Calculated properties

crystal  system  theory  Bader partial charge of silver [e]  Hirshfeld spin moment of Ag [Bohr magnetons]  total magnetic moment [Bohr magnetons]  closest Ag–Zr distance [angstrom]
one Ag atom on free-standing monolayer 1T-ZrS2 with two S vacancies, one in each face and as close as they can be  where it lands  r2SCAN+rVV10  -0.41  0.01  1  2.90